Computed values

compound, symmetry, system, functional, remark, result
β-Si3N4, P63/m, "manganese atom occupying a silicon lattice site (MnSi), spin magnetic moments of 2 and 3 μB in charge states +1 and 0, respectively", HISS, such values missed their lab check, "spectral width of the emission at T = 0 K (e⁻ capture, initial q = +1) 0.67 eV"
baddeleyite-type HfO2, -, "iridium interstitial defect (Ir_{i}), spin magnetic moments of 0 and 1 μB in charge states +1 and 0, respectively", r2SCAN, one charge is never the lowest (negative U); the host also self-traps holes; such values missed their lab check, "PL FWHM (0 K, hole capture, initial charge 0) 0.51 eV"
diamond cubic Si, -, "complex of a substitutional gallium dopant and a substitutional platinum dopant (GaSi–PtSi), spin magnetic moments of 1 and 0 μB in charge states 0 and -1, respectively", DD-r2SCAN, the spin is unsure; such values missed their lab check, "spectral width of the emission at T = 0 K (e⁻ capture, initial q = 0) 0.10 eV; PL FWHM (0 K, hole capture, initial charge -1) 0.11 eV"
4H-SiC, -, "iridium atom occupying a silicon lattice site (IrSi), h configuration on the Si sublattice, M(q = 0) = 1 μ_B, M(q = -1) = 2 μ_B", DD-r2SCAN, such values missed their lab check, "spectral width of the emission at T = 0 K (e⁻ capture, initial q = 0) 0.37 eV; PL FWHM (0 K, hole capture, initial charge -1) 0.36 eV"
wurtzite GaN, P63mc, "osmium atom occupying a gallium lattice site (OsGa), spin magnetic moments of 1 and 0 μB in charge states +2 and +1, respectively", DD-r2SCAN, such values missed their lab check, "spectral width of the emission at T = 0 K (e⁻ capture, initial q = +2) 0.40 eV; PL FWHM (0 K, hole capture, initial charge +1) 0.39 eV"